[WC] MoPt2-type Pt2W, Pt-site Ca (CaPt), with 25% calcium: electronic density of states near the Fermi level (within about 0.4 eV) = 0.751 states/eV per atom
[PBEsol+DMFT] Rh8Ru, film with its surfaces parallel to the (100) planes, around 8 Å thick, {110} surface in the parent cubic setting: largest long-lived d-shell local moment in the paramagnetic state = 0.215 Bohr magnetons, largest instantaneous d-shell magnetic moment = 1.637 Bohr magnetons, quasiparticle mass enhancement factor m*/m_b = 1.256
[PET-OMat-S (machine-learned potential)] Ga2ZnRuSc4 (space group R-3m): volume per atom = 18.2 Å³ per atom
[PBEsol+D3(BJ)] Al7P2As5 (space group I-4m2), neutral interstitial P (P_{i}), 70-site supercell: total spin moment m_s of the cell = 1 Bohr magnetons, highest spin magnetic moment among all atomic sites = 0.224 Bohr magnetons
[MACE-MPA-0 (machine-learned potential)] LaCu3Ge2 (space group P63/mmc): elastic tensor component C11 = 86.30 GPa, elastic tensor component C12 = 143.0 GPa, elastic tensor component C13 = 57.50 GPa, elastic tensor component C33 = 140.6 GPa, elastic tensor component C44 = 18.35 GPa
[r2SCAN+D3(BJ)] ordered In0.8Ga0.2N (space group R3m), neutral N monovacancy (VN) (site 3 of 5), 30-site supercell (remark: doubtful): total spin moment m_s of the cell = 0.465 Bohr magnetons, highest spin magnetic moment among all atomic sites = 0.027 Bohr magnetons
[LDA] GaBP2 (space group P3m1), (11-20) surface, 8.7 Å film: computed bandgap = 0.82 eV
[PET-OMat-S (machine-learned potential)] Cr2AlC (chromium aluminum carbide) (space group R-3m), (11-20) face, film 7.0 angstroms in thickness: surface formation energy = 2.50 J/m²
[SOGGA11] VMoC (space group P3m1), Re substituting for Mo, 25% Re: electronic density of states near the Fermi level (within about 0.4 eV) = 0.531 states/eV per atom
[LDA] LaTiAlGe2 (space group I-4m2), (100) surface, 6.1 Å film (remark: doubtful: it includes the strain energy of another functional's geometry): surface formation energy = 1.62 J/m²
[PBEsol] Bi2PtSc6 (space group P31m), neutral interstitial Pt (Pt_{i}), vs. pure elements, 27 atoms/cell: ΔE_f = -0.64 eV
[HSE06] ScY3La3Se8 (space group R-3m), neutral Sc on the Se site (ScSe) (5-fold site), vs. pure elements, 30 atoms/cell (remark: doubtful: it includes the strain energy of another functional's geometry): ΔE_f = 4.61 eV
[Stillinger-Weber (force field)] Zn4CdSSe4 (space group I-4m2): bulk modulus = 67 GPa
[r2SCAN+rVV10] WMnAl2O8 (space group Cmmm), neutral Mn on the Al site (MnAl), vs. pure elements, 48 atoms/cell: ΔE_f = 2.94 eV
[vdW-DF] Sr3SiO (space group Imma): electron effective mass m* = 0.12 m_0
[HSE06] K2B2Se7 (space group P-1), neutral B-on-Se antisite (site 3 of 4), 44-atom cell: computed widest band gap in the vicinity of the Fermi level = 1.974 eV, computed gap between the highest occupied and lowest unoccupied levels = 1.974 eV, total spin moment m_s of the cell = 1 Bohr magnetons, highest spin magnetic moment among all atomic sites = 0.258 Bohr magnetons
[PBEsol] MoHfN2 (space group P-6m2), neutral N monovacancy (VN) (next to 3 Hf and 3 Mo), vs. pure elements, 32 atoms/cell: ΔE_f = 1.39 eV
[r2SCAN] TiNi5Si (space group P4/mmm): length of lattice vector a = 3.625 Å, c = 6.237 Å
[HSE06] Zn5Pt5La2 (space group Pmmm): electronic density of states near the Fermi level (within about 0.4 eV) = 0.365 states/eV per atom
[HSE06] Rh2O3 (space group Pbcn), (100) surface, 3.6 Å film: mean nearest-neighbour (NN) spacing = 1.952 Å, film thickness measured between the outermost atomic centers = 2.094 Å, minimum nearest-neighbour distance = 1.938 Å
[rev-vdW-DF2] NiPtS4 (space group P2/m), 2D sheet, 1L nanosheet: formation energy per atom = -0.33 eV/atom
[HSE06] CsBrF6 (cesium hexafluorobromate) (space group R-3m), (11-20) face, film 8.6 angstroms in thickness: electron affinity χ = 4.09 eV
[HISS] CoSc2Mg (space group P4/mmm), (110) face, film 6.6 angstroms in thickness (remark: doubtful): electronic density of states near the Fermi level (within about 0.2 eV) = 0.432 states/eV per atom
[PBEsol] NiLaO3 (space group R-3c), La-site vanadium, sublattice concentration 1/8 (remark: doubtful: the result may have an error that comes from the set-up or the analysis): doped-site bond distance d_avg, averaged over the 9 nearest neighbours = 2.268 Å